With PBEsol on HSE06 geometries, we obtain for a carbon–copper defect pair (C_O–Cu_i) in monoclinic HfO2 (P21/c) (charge 0, spin 1/2, on the O site with 4 Hf at a mean 2.20 Å, about C1 symmetry, nucleus: O with 3 Hf at 2.04 to 2.14 Å, 2.65 Å from the atom with the most spin) a ¹⁷O A_iso of -7.70 MHz, an electron–nuclear dipolar coupling constant T for ¹⁷O (A∥ = A_iso + 2T) of -5.71 MHz, a quadrupolar coupling constant χ of oxygen-17 of 0.67 MHz and a Voronoi spin population of the atom of 0.037 electrons.
Calculations on interstitial Ru in alpha-Al2O3 (R-3c) (charge -1, spin 1/2, about C1 symmetry, nucleus: O with 4 Al at 1.88 to 2.11 Å and 1 Ru at 2.52 Å, 2.52 Å from the atom with the most spin) with PBEsol on HSE06 geometries (remark: this charge is never the stable one) yield a ¹⁷O A_iso of -32.7 MHz, an electron–nuclear dipolar coupling constant T for ¹⁷O (A∥ = A_iso + 2T) of -4.15 MHz, a quadrupolar coupling constant χ of oxygen-17 of 2.29 MHz and a Voronoi spin population of the atom of 0.033 electrons.
Calculations on W on Hf's site next to Y on Zr's site in HfZrO4 (Pc) (polar orthorhombic phase, Hf and Zr in alternate (001) planes, charge -1, spin 1, about C1 symmetry, nucleus: O with 1 W at 2.10 Å, 2 Zr at 2.15 to 2.30 Å and 1 Hf at 2.22 Å, 2.1 Å from the atom with the most spin) with DFT-HSE06 yield a ¹⁷O A_iso of 1.35 MHz, an electron–nuclear dipolar coupling constant T for ¹⁷O (A∥ = A_iso + 2T) of 1.89 MHz, a Voronoi spin population of the atom of 0.059 electrons and a spin-up minus spin-down p occupation in the atom's PAW sphere of 0.012 electrons.
With DD-PBE0 on HSE06 geometries, we obtain for a hafnium–nitrogen defect pair (Hf_Zr–N_O) in monoclinic ZrO2 (charge +2, spin 1/2, on the O site with 3 Zr at a mean 2.09 Å, about C1 symmetry, nucleus: O with 1 Hf at 2.06 Å and 2 Zr at 2.08 to 2.13 Å, 2.71 Å from the atom with the most spin) a ¹⁷O A_iso of -8.30 MHz, an electron–nuclear dipolar coupling constant T for ¹⁷O (A∥ = A_iso + 2T) of -4.57 MHz, a quadrupolar coupling constant χ of oxygen-17 of -0.94 MHz and a Voronoi spin population of the atom of 0.026 electrons.